Computed values

Ba₃Sc₂Cu₂O₅S₂ [I4/mmm] | HISS (remark: without LO-TO splitting) | ω_max(Γ) 738 1/cm
Mo₂GaC MAX phase [P6₃/mmc], uniaxial strain ε = -2% along [1-100] | DFT-r2SCAN (remark: without LO-TO splitting) | ω_max(Γ) 632 1/cm
Lu₂In₂GaN₅ [R-3m] | MACE-MPA-0 (machine-learned potential) (remark: without LO-TO splitting) | ω_max(Γ) 585 1/cm
ordered Ba₀.₅Sr₀.₅Si₂ [F-43m] | DFT-PBEsol (remark: without LO-TO splitting) | ω_max(Γ) 352 1/cm
LaOBr [P4/nmm], 0.5 GPa | optB88-vdW (remark: without LO-TO splitting) | ω_max(Γ) 438 1/cm
YRuIr [Imma] | PET-OMAD-S (machine-learned potential) (remark: without LO-TO splitting) | ω_max(Γ) 243 1/cm
CaB2O4 [Cccm] | SevenNet-0 (machine-learned potential) (remark: without LO-TO splitting) | ω_max(Γ) 1319 1/cm
ordered In₀.₈Ga₀.₂As₀.₈Sb₀.₂ [I-4m2], +0.75% equibiaxial strain in (001) | DFT-r2SCAN (remark: without LO-TO splitting) | ω_max(Γ) 236 1/cm
Cu₂MgTiS₂Se₂ [Fmm2] | PET-OMat-S+D3(BJ) (machine-learned potential) (remark: without LO-TO splitting) | ω_max(Γ) 412 1/cm
Pd₂PtAg [P4/mmm] | DFT-r2SCAN (remark: without LO-TO splitting) | ω_max(Γ) 194 1/cm
ScSbS₂F₂ [Pmn2₁] | HSE06+D3(BJ) (remark: without LO-TO splitting) | ω_max(Γ) 564 1/cm
Zr₃Se₂Te₄ [P-3m1] | r²SCAN+D3(BJ) (remark: without LO-TO splitting) | ω_max(Γ) 241 1/cm
NaGaO₂ [I-42d], -3% equibiaxial strain in (100) | DFT-PBEsol (remark: without LO-TO splitting) | ω_max(Γ) 723 1/cm
alpha-PbO, uniaxial strain ε = +1.6% along [100] | DFT (LDA) (remark: without LO-TO splitting) | ω_max(Γ) 444 1/cm
Sr₃Al₂SnGe [Imm2] | SevenNet-l3i5 (machine-learned potential) (remark: without LO-TO splitting) | ω_max(Γ) 325 1/cm
Au2SnSb [R-3m] | DFT-PBEsol (remark: without LO-TO splitting) | ω_max(Γ) 121 1/cm